Calculated properties

- (0001) face of 4H-SiC with each surface silicon capped by a single OH group, band of the rock of CH3 bonded to N (the higher in wavenumber of 2 such; 3 modes per cell) at the reacting site after the step O-H* + Hf(NMe2)4 → O-Hf(NMe2)3* + HNMe2, in-plane cell area of 1.0 nm²: rev-vdW-DF2 (remark: not checked against measurements; an idealized termination; the product may have lower forms) IIR per cell (E ⊥ surface) 48 km/mol
- substitutional rhodium impurity on a host site 4.6 Å below the stepped (211) face of iridium: r2SCAN+rVV10 on rescaled rev-vdW-DF2 geometries (remark: the same calculation in rev-vdW-DF2 missed its lab check on pure metals) E_f(Rh_Ir) with respect to solid Rh and Ir -0.08 eV